With r²SCAN, we obtain for the N$_{\mathrm{S}}$ defect in famatinite (Cu$_3$SbS$_4$) (6.25% N doping) a lattice parameter along the a axis of 5.314 Å, a c of 10.65 Å, a mean distance between the dopant and its 4 nearest neighbours of 1.974 Å and a lattice volume change on a per-atom basis of -2.939 %.
Calculations on vanadium on the W site in tetragonal W$_2$Ta [I4/mmm] (site fraction 1/18) with r²SCAN yield a lattice parameter along the a axis of 3.192 Å, a c of 9.646 Å, a mean distance between the dopant and its 8 nearest neighbours of 2.751 Å and a lattice volume change on a per-atom basis of -0.497 %.
Calculations on the In$_{\mathrm{Sn}}$ defect (4-fold site) in tetragonal Sn$_2$Ag$_2$La [P4/nmm] (12.5% In doping) with r²SCAN yield a lattice parameter along the a axis of 4.602 Å, a c of 11.63 Å, a mean distance between the dopant and its 4 nearest neighbours of 2.796 Å and a lattice volume change on a per-atom basis of -0.323 %.
Calculations on monoclinic Zn$_2$CdO$_3$ [P2$_1$] with r²SCAN yield a lattice parameter along the a axis of 3.348 Å, a length of lattice vector b of 5.245 Å and a c of 9.142 Å.
With HSE06, we obtain for the C$_{\mathrm{N}}$ defect (site 2 of 4) in monoclinic SnSi$_2$N$_4$ [Cc] (site fraction 1/16) a lattice parameter along the a axis of 6.664 Å, a length of lattice vector b of 9.858 Å, a c of 5.779 Å, a mean distance between the dopant and its 2 nearest neighbours of 1.842 Å and a lattice volume change on a per-atom basis of 1.086 %.
Calculations on Ca2SnTe3 [Immm] with HSE06 yield a lattice parameter along the a axis of 4.517 Å, a length of lattice vector b of 6.373 Å, a c of 13.60 Å, a volumetric mass density of 4.933 g/cm^3, a mean nearest-neighbour distance of 3.187 Å and a mean nearest-neighbour (NN) distance of tin for a coordination number of 6 of 3.197 Å.
Calculations on CdSnPAs [P1] with r²SCAN yield a lattice parameter along the a axis of 6.036 Å, a length of lattice vector b of 6.039 Å and a c of 7.262 Å.
With r²SCAN, we obtain for the S$_{\mathrm{As}}$ defect (8-fold site) in tetragonal Mg$_4$CsAs$_3$ [P4/mmm] (site fraction 1/12) a lattice parameter along the a axis of 4.466 Å, a c of 10.80 Å, a mean distance between the dopant and its 8 nearest neighbours of 2.834 Å and a lattice volume change on a per-atom basis of -0.355 %.